r2SCAN+rVV10 with HSE06 band edges gives a Ba$_5$Sb$_4$(001) [Cmce]/GeO$_2$(100) [P4$_2$/mnm] stack a valence band offset (film relative to the substrate) of 4.42 eV and a conduction band offset (film relative to the substrate) of 1.38 eV. r2SCAN+rVV10 with HSE06 band edges gives Pnna BiNbO4(010) on P21 HfZrO4(10-2) [ferroelectric hafnia (210)] a valence band offset (film relative to the substrate) of 0.277 eV and a conduction band offset (film relative to the substrate) of -1.30 eV.